Simulation summary

GGA-PBEsol gives SnGeSeTe in Amm2, No. 38 ((001) biaxial strain, ε = -2.25%) a longest distance from Se to its first shell of neighbours of 3.123 Å and a strain normal to the (001) plane of 0.097 %. GGA-PBEsol gives Ge4SSeTe2 in Pm (-1.5% biaxial strain in the (010) plane) a longest distance from Se to its first shell of neighbours of 3.098 Å. GGA-PBEsol gives VCuSSe in Pmm2, No. 25 ((001) biaxial strain, ε = +1%) a longest distance from Se to its first shell of neighbours of 2.423 Å and a strain normal to the (001) plane of -1.524 %. GGA-PBEsol gives Pb6Sn2Se3Te5 in Amm2 a longest distance from Se to its first shell of neighbours of 3.143 Å.